DFT results

At the r²SCAN+rVV10 level, a surface Si atom (bonded to 4 Ni and Si, and to Cl of the adsorbate; 0.1 Å above the adsorbate-free surface's top heavy atom) beside reacted GaCl3 (split into Cl2Ga (on Ni and Si) and Cl (on Si)) on clean NiSi(010) (Pnma setting, b the shortest axis) (surface coverage 0.89 nm⁻²) (remark: the thin slab distorts; the surface is metastable, as it has a lower form; other products may be lower) shows a d_min(Si–Ni) of 2.26 Å, a distance from Si to its farthest bonded Ni neighbor of 2.44 Å, a d(Si–Si) of 2.49 Å and a distance from surface Si to the bonded Cl atom of the adsorbate of 2.08 Å.